Formula; Space group; Theory; Result
(011̄5) ZrRe₂ surface; No. 166; r2SCAN; surface energy 3.07 J/m2
ZrWC₂; No. 194; r2SCAN; "density 10.89 g/cm³; energy above competing phases 26 meV/atom; cohesive energy 7.78 eV/atom; states at Fermi level 0.03 per eV per atom"
CuAlGeSiP₄; No. 7; r2SCAN; "energy above competing phases 24 meV/atom; cohesive energy 4.02 eV/atom"
SrLaMnAlO₆; No. 216; r2SCAN+rVV10; "mean surface energy of the equilibrium shape 1.88 J/m²; flatness of the equilibrium shape 1; elongation of the equilibrium shape 1; sphericity of the equilibrium shape 0.98; formation energy of a 5 nm particle -3.044 eV per atom"